| formula | case | functional | remark | result |
|---|---|---|---|---|
| InGaZnO₄ in the amorphous phase | O atom (bonded to 2 In and 1 Zn; to 2 In and 2 Zn without the defect; 2.66 Å from the defect) at an O vacancy (charge +2; the missing O was bonded to 3 In and 1 Ga; nearest metals In at 2.2 Å, Ga at 2.4 Å, In at 2.4 Å, In at 2.6 Å and Ga at 3.4 Å) | LAK on r²SCAN geometries | such values missed their lab check; a learned potential made the glass | C_Q(¹⁷O) 3.35 MHz |
| amorphous In-Ga-Zn oxide (In:Ga:Zn = 5:1:6) | O atom (bonded to 1 In and 3 Zn at 1.88 to 2.19 Å), defect-free, quenched sample 4 | LAK on r²SCAN geometries | such values missed their lab check; a learned potential made the glass | C_Q(¹⁷O) -2.65 MHz |
| amorphous In-Zn-O with In:Zn = 1:5 | O atom (bonded to 1 In and 3 Zn at 1.98 to 2.22 Å), quenched sample no. 1, free of defects | HSE06 on r²SCAN geometries | such values missed their lab check; a learned potential made the glass | C_Q(¹⁷O) 2.08 MHz |
| amorphous 1:3:6 indium-gallium-zinc oxide | O atom (neighbours Ga at 1.86 Å (which has 4 O), Ga at 1.86 Å (4 O), Zn at 2.06 Å (4 O); 2.3 Å from the defect) at an O vacancy (charge +2; the missing O was bonded to 1 In, 1 Ga and 1 Zn; nearest metals Ga at 2.3 Å, Zn at 2.4 Å, In at 2.5 Å, Ga at 2.7 Å and Zn at 3.2 Å) | LAK on r²SCAN geometries | such values missed their lab check; a learned potential made the glass | C_Q(¹⁷O) -3.75 MHz; asymmetry parameter η of the electric field gradient tensor 0.64 |
| amorphous 1:3:2 indium-gallium-zinc oxide | O atom (neighbours Ga at 1.91 Å (which has 4 O), Ga at 1.95 Å (4 O), Zn at 2.01 Å (4 O), In at 2.29 Å (5 O); 2.62 Å from the defect) at an O vacancy (charge 0; the missing O was bonded to 2 In, 1 Ga and 1 Zn; nearest metals In at 1.4 Å, Ga at 1.6 Å, In at 2.5 Å, Zn at 2.6 Å and Ga at 3.7 Å) | LAK on r²SCAN geometries | such values missed their lab check; a learned potential made the glass | C_Q(¹⁷O) -1.55 MHz; asymmetry parameter η of the electric field gradient tensor 0.74 |
| amorphous In-Zn-O with In:Zn = 5:1 | O atom (bonded to 3 In at 2.07 to 2.09 Å), quenched sample no. 2, free of defects | r2SCAN | such values missed their lab check; a learned potential made the glass | C_Q(¹⁷O) 4.54 MHz; asymmetry parameter η of the electric field gradient tensor 0.36 |
| amorphous In-Ga-Zn oxide (In:Ga:Zn = 1:1:4) | O atom (bonded to 2 In, 1 Ga and 1 Zn; 2.97 Å from the defect) at an O vacancy (charge +2; the missing O was bonded to 1 In and 3 Zn; nearest metals Zn at 2.0 Å, Zn at 2.3 Å, In at 2.4 Å, Zn at 2.6 Å and Zn at 3.3 Å) | LAK on r²SCAN geometries | such values missed their lab check; a learned potential made the glass | C_Q(¹⁷O) 2.30 MHz |
| Ga₂O₃ in the amorphous phase | O atom (bonded to 3 Ga; 3.35 Å from the defect) at an O vacancy holding one H (charge +1; as H on metal; the missing O was bonded to 3 Ga; nearest metals Ga at 1.7 Å, Ga at 1.8 Å, Ga at 2.4 Å, Ga at 3.0 Å and Ga at 3.1 Å) | r2SCAN | such values missed their lab check; a learned potential made the glass; includes a lasting rearrangement of the glass | C_Q(¹⁷O) 4.07 MHz; asymmetry parameter η of the electric field gradient tensor 0.86 |
| amorphous In-Ga-O with In:Ga = 3:1 | O atom (bonded to 4 In at 2.16 to 2.30 Å), quenched sample no. 3, free of defects | r2SCAN | such values missed their lab check; a learned potential made the glass | C_Q(¹⁷O) 1.53 MHz; asymmetry parameter η of the electric field gradient tensor 0.67 |
| amorphous 2:1:1 indium-gallium-zinc oxide | O atom (bonded to 1 In, 1 Ga and 1 Zn; 2.53 Å from the defect) at interstitial H (charge -1; as a hydroxyl; nearest metals Ga at 2.5 Å, Ga at 2.6 Å, In at 2.8 Å, Ga at 3.1 Å and Ga at 3.1 Å) | LAK on r²SCAN geometries | such values missed their lab check; a learned potential made the glass; it may ionize in a larger cell; metals trap two of the electrons, and in HSE06 such forms are almost never as stable as charge +1; includes a lasting rearrangement of the glass | C_Q(¹⁷O) 4.44 MHz |
| amorphous Ga-Zn-O with Ga:Zn = 1:2 | O atom (bonded to 3 Zn; 3.76 Å from the defect) at an O vacancy holding two H (charge +2; as one H on metal and a hydroxyl; the missing O was bonded to 1 Ga and 3 Zn; nearest metals Ga at 1.9 Å, Zn at 1.9 Å, Zn at 2.1 Å, Zn at 2.8 Å and Zn at 3.3 Å) | HSE06 on r²SCAN geometries | such values missed their lab check; a learned potential made the glass | C_Q(¹⁷O) 3.99 MHz |
| amorphous In-Zn-O with In:Zn = 1:3 | O atom (bonded to 1 In and 3 Zn; 3.41 Å from the defect) at interstitial H (charge -1; as a hydroxyl; nearest metals Zn at 2.2 Å, Zn at 2.4 Å, Zn at 2.4 Å, Zn at 2.4 Å and Zn at 2.4 Å) | LAK on r²SCAN geometries | such values missed their lab check; a learned potential made the glass; it may ionize in a larger cell; metals trap two of the electrons, and in HSE06 such forms are almost never as stable as charge +1 | C_Q(¹⁷O) 2.19 MHz |
| amorphous 5:1:3 indium-gallium-zinc oxide | O atom (bonded to 2 In, 1 Ga and 1 Zn; 3.60 Å from the defect) at an O vacancy (charge 0; the missing O was bonded to 3 In and 1 Zn; nearest metals In at 1.7 Å, In at 1.8 Å, In at 2.7 Å, Zn at 2.7 Å and In at 3.6 Å) | LAK on r²SCAN geometries | such values missed their lab check; a learned potential made the glass | C_Q(¹⁷O) 1.66 MHz |
| amorphous 2:1:2 indium-gallium-zinc oxide | O atom (neighbours Zn at 1.88 Å (which has 3 O), Zn at 1.94 Å (4 O), In at 2.03 Å (6 O); 3.02 Å from the defect) at an O vacancy (charge 0; the missing O was bonded to 1 In and 3 Zn; nearest metals Zn at 1.5 Å, Zn at 1.6 Å, In at 2.0 Å, Zn at 3.1 Å and Ga at 3.6 Å) | HSE06 on r²SCAN geometries | such values missed their lab check; a learned potential made the glass | C_Q(¹⁷O) 4.71 MHz; asymmetry parameter η of the electric field gradient tensor 0.74 |
| amorphous 3:1:2 indium-gallium-zinc oxide | O atom (bonded to 2 Ga and 1 Zn; 2.70 Å from the defect) at an O vacancy (charge 0; the missing O was bonded to 1 In, 1 Ga and 2 Zn; nearest metals Ga at 1.7 Å, In at 1.9 Å, Zn at 2.4 Å, Zn at 2.9 Å and Zn at 2.9 Å) | r2SCAN | such values missed their lab check; a learned potential made the glass; includes a lasting rearrangement of the glass | C_Q(¹⁷O) 4.38 MHz; asymmetry parameter η of the electric field gradient tensor 0.24 |
| amorphous In-Zn-O with In:Zn = 1:2 | O atom (bonded to 2 In and 2 Zn; 2.97 Å from the defect) at interstitial H (charge +1; as a hydroxyl; nearest metals Zn at 2.5 Å, Zn at 2.5 Å, In at 2.7 Å, In at 2.9 Å and Zn at 3.1 Å) | r2SCAN | such values missed their lab check; a learned potential made the glass; includes a lasting rearrangement of the glass | C_Q(¹⁷O) -2.12 MHz; asymmetry parameter η of the electric field gradient tensor 0.23 |